When neutral interstitial Hf in tetragonal Hf$_3$Si$_2$ (hafnium silicide) [P4/mbm, tetragonal] (calculated in a cell of 30 atoms) is calculated with HSE06 hybrid DFT, the D(E) averaged from about 0.4 eV below to about 0.4 eV above E$_F$ is 0.363 states/eV per atom.

When a neutral missing Sr atom in tetragonal Sr$_2$ZnGa$_3$Al$_4$ intermetallic [P$\bar{4}$m2, tetragonal] (calculated in a cell of 40 atoms) is calculated with BEEF-vdW, the D(E) averaged from about 0.4 eV below to about 0.4 eV above E$_F$ is 0.297 states/eV per atom.

We ran HSE06 hybrid DFT on the (010) face of orthorhombic VRh$_5$ intermetallic [Cmmm, orthorhombic] (22.5 Å thick film) and found that its calculated E$_g$ is 0.0 eV.

We ran r2SCAN meta-GGA on monoclinic SnSi$_4$ (tin silicide) [Cm, monoclinic] and found that its a is 6.924 Å, its b-axis length is 20.09 Å and its lattice constant c is 3.998 Å.

When a Br-on-Se substitution in hexagonal Sc$_2$SeS [P6$_3$/mmc, hexagonal] (substitution level 1/8) is calculated with r2SCAN meta-GGA, the substitution energy is 1.3 eV.

We ran HSE06 hybrid DFT on orthorhombic Al$_4$Au$_2$PtPdCa$_2$ [Amm2, orthorhombic] and found that its K$_0$ is 85 GPa.

We ran r2SCAN+D3(BJ)-ATM on neutral In on the Ga site (site 2 of 2) in orthorhombic InGa$_3$Al$_2$N$_6$ (indium gallium aluminum nitride) [C222, orthorhombic] (calculated in a cell of 24 atoms) and found that its calculated largest E$_g$ near the Fermi energy is 2.096 eV and its calculated E$_{gap}$ (HOMO-LUMO) is 2.096 eV.

We ran WC on La substituting for Ba in BaY2O4 [Cmcm] (1 in 4) (remark: doubtful: it includes the strain energy of another functional's geometry) and found that its substitution energy is -0.4 eV.

When a Pt-on-Ni substitution in rhombohedral NiHgF$_6$ (nickel mercury fluoride) [R$\bar{3}$, rhombohedral] (substitution level 1/4) is calculated with r2SCAN meta-GGA, the a is 5.019 Å, the lattice constant c is 14.24 Å, the average distance from the impurity site to the 6 nearest atoms is 1.944 Å and the volumetric strain based on volume per atom is 3.286 %.

We ran DFT (PBEsol) on the (110) face of tetragonal Co$_2$ZnGe (cobalt zinc germanide) [P4/mmm, tetragonal] (8.0 Å thick film) and found that its surface formation energy is 1.6 J/m^2.

When a neutral Al vacancy (site 3 of 3) in Rh4PtAl5 [P4/mmm] (40-atom cell, from the pure elements) is calculated with optPBE-vdW (remark: doubtful: it includes the strain energy of another functional's geometry), the formation enthalpy is 2.1 eV.

When an Y-on-Nb substitution (site 2 of 2) in hexagonal NbSe$_2$ (niobium selenide) [P6$_3$/mmc, hexagonal] (substitution level 1/12) is calculated with vdW-DF-cx, the D(E) averaged from about 0.4 eV below to about 0.4 eV above E$_F$ is 0.612 states/eV per atom.

When rhombohedral Al$_7$P$_4$Sb$_3$ [R3, rhombohedral] is calculated with DFT (PBEsol), the volume is 24 Å³ per atom.

When an Au-on-Zn substitution in monoclinic SnZnCu$_2$Se$_3$Te [Cm, monoclinic] (substitution level 1/4) is calculated with HSE06 hybrid DFT, the D(E) averaged from about 0.4 eV below to about 0.4 eV above E$_F$ is 0.197 states/eV per atom.

When a Zn-on-Ag substitution in hexagonal SrAg$_2$Al$_3$ intermetallic [P6/mmm, hexagonal] (substitution level 1/12) is calculated with OFR2 (remark: doubtful: it includes the strain energy of another functional's geometry), the substitution energy is 0.1 eV.

When a Pd-on-Si substitution in cubic MnFe$_2$Si (manganese iron silicide) [Fm$\bar{3}$m, cubic] (substitution level 1/8) is calculated with r2SCAN meta-GGA, the D(E) averaged from about 0.4 eV below to about 0.4 eV above E$_F$ is 0.938 states/eV per atom, the DOS spin polarization near E$_F$ is -28.30 %, the net magnetic moment of the simulation cell (spin only) is 51.68 μ_B and the maximum atom-resolved spin moment is 2.642 μ_B.

When a neutral missing Mg atom in orthorhombic MgFeAlO$_4$ (magnesium iron aluminum oxide) [Imma, orthorhombic] (28-site supercell, all Δμ = 0 relative to the elemental phases) is calculated with r2SCAN meta-GGA, the formation enthalpy is 8.5 eV.

When the (11-20) surface of MoZnInF6 [P312] (8.2 Å film) is calculated with DFT (PBEsol), the surface formation energy is 0.5 J/m^2.

When orthorhombic AgCuLu$_2$Ba$_2$S$_6$ [Amm2, orthorhombic] is calculated with r2SCAN meta-GGA, the median optical transition energy is 6.089 eV.

We ran r2SCAN meta-GGA on Se substituting for Cu (site 1 of 3) in Cu3Mo2O9 [P-1] (1 in 6) and found that its a is 7.500 Å, its b-axis length is 7.701 Å, its lattice constant c is 8.209 Å, its average distance from the impurity site to the 4 nearest atoms is 2.093 Å and its volumetric strain based on volume per atom is 3.512 %.

When the (110) face of tetragonal TiVAl$_2$ intermetallic [P4/mmm, tetragonal] (3.8 Å thick film) is calculated with PBEsol+SOC (remark: doubtful: it includes the strain energy of another functional's geometry), the surface formation energy is 1.9 J/m^2.

We ran SevenNet-l3i5 (machine-learned potential) on Mg4HfAg5 [P4/mmm] and found that its C$_{44}$ is 30.29 GPa, its polycrystalline Poisson's ratio ν (Hill average) is 0.387, its isotropic aggregate V$_P$ is 3.676 km/s, its S-wave velocity of the polycrystalline material is 1.580 km/s and its Θ$_D$ (elastic) is 200.2 K.

We ran DFT (PBEsol) on Mn2ZnGa9 [P1] (middle pair) and found that its D(E) averaged from about 0.4 eV below to about 0.4 eV above E$_F$ is 0.618 states/eV per atom, its DOS spin polarization near E$_F$ is -17.73 %, its net magnetic moment of the simulation cell (spin only) is 6.352 μ_B, its maximum atom-resolved spin moment is 1.763 μ_B and its defect–defect interaction energy (negative if attractive) is -0.029 eV.

When orthorhombic Sr$_3$In$_2$P$_4$ (strontium indium phosphide) [Pnnm, orthorhombic] is calculated with DFT-LDA, the calculated direct band gap is 0.457 eV.